Simulation summary

1. CH3CHI adsorbed at Ru(0001) with 3.1 nm⁻² of pre-adsorbed Me-amd, 1.59 nm² cell, Me-amd: N,N'-dimethylacetamidinate: RPBE//rev-vdW-DF2 (remark: the same calculation in rev-vdW-DF2 missed its lab check on clean surfaces; the clean surface's cell may differ in width) change in E_ads with respect to the pristine surface (positive = less strongly bound) 1.75 eV
2. atomic nitrogen adsorbed on molybdenum (110) with C6H6 preadsorbed at 1.7 per nm², cell cross-section 1.75 nm^2: optB88-vdW//rev-vdW-DF2 (remark: the same calculation in rev-vdW-DF2 missed its lab check on clean surfaces; the clean surface's cell may differ in width) change in E_ads with respect to the pristine surface (positive = less strongly bound) -0.08 eV